Calculated properties

Task: estimate the r2SCAN with HSE06 band edges result for antisite W on the Y sublattice in yttrium tungsten nitride YWN3 [P2_1/m].
Answer: ε(3+/2+) − Ev 1.43 eV, Ec − ε(3+/2+) 0.96 eV, ε(2+/+) − Ev 1.73 eV, Ec − ε(2+/+) 0.66 eV, ε(+/0) − Ev 2.14 eV and Ec − ε(+/0) 0.25 eV